## 3C-SiC(001)-2×1:H, neutral N atom on Si's site, surface cell area 1.52 nm²
r2SCAN+rVV10 results
remark: this method missed its lab check; the dopant has lost some of that site's bonds
surface segregation energy from atomic layer 9 to atomic layer 1 (top layer = 1), with the site's H displaced to the gas as ½ H₂, negative if favourable: -3.82 eV